Calculated properties

According to r2SCAN meta-GGA, KCuScS$_3$ (P2$_1$/m, monoclinic) has a unscreened plasma energy of free electrons of 1.76 eV, a least unscreened plasma energy over polarisations of 0.73 eV, a lowest plasmon of 15.61 eV, a sunlight absorbed by an opaque piece of 79 %, a daylight through a 10 nm film of 82 % and a width of hyperbolic range of 0.27 eV.